First-principles data

Crystal & Space group & Method & Result & observed \\
\hline
Ra₅SrO₆ & C2/m & r²SCAN & volume per atom 22 A^3/atom & - \\
La₃ZnSi₂ & Pnma & r²SCAN & shear elastic modulus 31.6 GPa; Young's modulus 78.8 GPa; Poisson's ratio σ 0.25; D_calc 5.59 g/cm3; hydrostatic bulk modulus 49.9 GPa; universal anisotropy 0.60 & - \\
Sr₃Mg₂Bi₄ & C2/m & r2SCAN+rVV10 & Sr 4d partial density of states at the Fermi level per eV per Sr atom 0.11; Bi 6s partial density of states at the Fermi level per eV per Bi atom 0.009; Bi 6p partial density of states at the Fermi level per eV per Bi atom 0.28 & - \\
BiIrS & P213 & r²SCAN & shear elastic modulus 81.9 GPa; Young's modulus 205 GPa; Poisson's ratio σ 0.25; D_calc 12.2 g/cm3; hydrostatic bulk modulus 137 GPa; universal anisotropy 0.16 & density = 12.41 g/cm³ (pyrite type, 298 K, ordered, X-ray density) \\
Ni3P & I-4 & r²SCAN & imaginary part of the interband dielectric function at 0.5 eV 78; imaginary part of the interband dielectric function at 0.75 eV 50; imaginary part of the interband dielectric function at 1 eV 36; imaginary part of the interband dielectric function at 1.25 eV 27; imaginary part of the interband dielectric function at 1.5 eV 26; imaginary part of the interband dielectric function at 2 eV 19 & - \\
LiBa3N & P63/mmc & r2SCAN+rVV10 & volume per atom 40 A^3/atom & - \\
Nb2Be17 & R-3m & r²SCAN & bulk modulus K 144 GPa & bulk modulus = 141 GPa (hR19) \\
Sr₂Pd₄In₃Sn & P-4m2 & r²SCAN & calculated bandgap energy 0.0 eV & - \\